Simulation summary

DFT-r2SCAN run on rubidium indium phosphide RbInP [C2/m], (010) facet, 8.3 Å thin film finished: ionization potential (IP) = 2.7 eV
DFT-r2SCAN run on Cs4RhO4 [C2/m], (010) surface, 9.9 Å film finished: ionization potential (IP) = 3.5 eV
DFT-HSE06 run on Cd2SnGeAs4 [I-4], (100) facet, 9.0 Å thin film finished: ionization potential (IP) = 5.1 eV
DFT-PBEsol run on lanthanum zinc chromium oxide La2ZnCrO6 [R-3], (11-20) facet, 11.1 Å thin film finished: ionization potential (IP) = 4.6 eV
BEEF-vdW run on lanthanum tungsten nitride La2WN4 [Fddd], (001) facet, 9.8 Å thin film finished: ionization potential (IP) = 5.2 eV
DFT (LDA) run on indium phosphide InP, film, in (110) orientation,, ≈10 Å thick, P → Sb substitution at the outermost P sites finished: ionization potential (IP) = 4.5 eV
DFT-r2SCAN run on Cs2CaI4 [I4/mmm], (100) surface, 6.0 Å film finished: ionization potential (IP) = 5.9 eV
DFT (LDA) run on gallium aluminum phosphide GaAlP2 [R-3m], (11-20) facet, 3.8 Å thin film finished: ionization potential (IP) = 5.2 eV
HLE17 run on aluminum chloride AlCl3 [R-3], atomically thin sheet, 4 ML finished: ionization potential (IP) = 9.8 eV
DFT-r2SCAN run on La2AsSb [P4/mmm], (110) facet, 12.6 Å thin film finished: ionization potential (IP) = 4.0 eV
BEEF-vdW run on RaAs2O6 [P-31m], (10-11) surface, 13.9 Å film finished: ionization potential (IP) = 6.7 eV
DFT-HSE06 run on vacancy-ordered double perovskite Cs2TeBr6 [Fm-3m], (111) surface, 6.3 Å film finished: ionization potential (IP) = 6.4 eV
vdW-DF-cx run on barium zirconium phosphide BaZrP2 [R-3m], (11-20) facet, 3.9 Å thin film finished: ionization potential (IP) = 3.6 eV
HSEsol run on Al4AsSb3 [P3m1], (11-20) facet, 6.4 Å thin film finished: ionization potential (IP) = 5.5 eV
DFT-PBEsol run on NiGaO3, (001) film, about 9 Å thick ({0001} on the underlying hexagonal axes), with Sc for the outermost Ga finished: ionization potential (IP) = 6.1 eV
r²SCAN+rVV10 run on Cu2GeSSe2 [Cmc21], (100) surface, 17.3 Å film finished: ionization potential (IP) = 4.9 eV
HSEsol run on monoclinic Cu2SiS3, (010) facet, 16.6 Å thin film finished: ionization potential (IP) = 6.1 eV
optB86b-vdW run on SnGeSe2 [P2_1/m], atomically thin sheet, thickness 1 layer finished: ionization potential (IP) = 4.7 eV
HISS run on Ba-Zn-Sn compound Ba2ZnSn [P2_1/m], (010) facet, 7.2 Å thin film finished: ionization potential (IP) = 2.8 eV
DFT-HSE06 run on IrSbP [P21/c], (010) surface, 12.3 Å film finished: ionization potential (IP) = 5.2 eV
DFT-r2SCAN run on silver copper fluoride AgCuF6 [R-3], (10-10) facet, 6.1 Å thin film finished: ionization potential (IP) = 9.1 eV
DFT-HSE06 run on In5N2As2Sb [R3m], (11-20) surface, 6.0 Å film finished: ionization potential (IP) = 5.0 eV
DFT-PBEsol run on magnesium silver chloride MgAgCl3 [R-3], (10-11) facet, 10.7 Å thin film finished: ionization potential (IP) = 6.9 eV
HSE06+D3(BJ) run on WMoS3Se [C2/m], atomically thin sheet, thickness 1 layer (remark: doubtful) finished: ionization potential (IP) = 5.9 eV
HISS run on AgNbSe3 [Cmcm], (100) surface, 3.5 Å film (remark: doubtful: this k-mesh is coarse for a metal) finished: ionization potential (IP) = 6.6 eV
DFT (LDA) run on Rb2NbO3F [I4mm], (100) surface, 6.0 Å film finished: ionization potential (IP) = 4.2 eV
DFT-PBEsol run on Ta3O7F [Cmmm], (010) facet, 16.0 Å thin film finished: ionization potential (IP) = 5.6 eV
HSE12+SOC run on strontium titanium nitride SrTiN2 [P4/nmm], (100) facet, 5.8 Å thin film finished: ionization potential (IP) = 4.1 eV
HSE12 run on Cd3HgS2Se2 [R3m], (11-20) facet, 4.2 Å thin film finished: ionization potential (IP) = 6.5 eV
DFT-HSE06 run on mercury tin sulfide HgSnS [P3m1], (11-20) facet, 5.9 Å thin film finished: ionization potential (IP) = 5.1 eV
DFT-PBEsol run on palladium chloride PdCl2, atomically thin sheet finished: ionization potential (IP) = 6.3 eV
EV93 run on cadmium zinc selenide Cd5ZnSe6 [P31m], (10-10) facet, 19.1 Å thin film finished: ionization potential (IP) = 5.4 eV